r²SCAN predicts that Ba2O(O2) (P4/nmm) has a formation energy of -2.35 eV per atom. r2SCAN+U+rVV10 gives CuF3 (R-3c, rhombohedral) a largest altermagnetic splitting of 0.19 eV, a mean altermagnetic splitting of 0.025 eV and a lead of the best altermagnetic order over the best other of 34.0 meV per magnetic atom. r²SCAN gives Mo2Fe2SiAs (Pmc21, orthorhombic) a largest atomic moment of 2.58 μB, a magnetisation of 0.00 T, a size of the spin polarisation at Fermi level of 0.00 % and a lead of parallel spins over the best other order of -43 meV per magnetic atom. r2SCAN+rVV10 predicts that K2TeSe2 (Cmc21, orthorhombic) has a volume of 31.3 Å³ per atom.